DFT results

r²SCAN+rVV10 predicts that NaHoF₄ [P3] has a shear modulus of 50 GPa and a Young's modulus E of 127 GPa.

r²SCAN gives CaAu₂Zn [Cmcm] a shear modulus of 27 GPa and a Young's modulus E of 72 GPa.